Calculated properties

Crystal & Symmetry & Functional & Result \\
\hline
CaMnGe3 & No. 194 & r2SCAN meta-GGA & avg. Bader charge (Ca) 1.38 e; avg. Bader charge (Mn) 0.48 e; avg. Bader charge (Ge) -0.62 e \\
NaCeMo2O8 (sodium cerium molybdate) & No. 82 & r²SCAN+U & nearest-neighbour bond length d(Mo–O) 1.78 Å; nearest-neighbour bond length d(Ce–O) 2.47 Å; nearest-neighbour bond length d(Na–O) 2.51 Å \\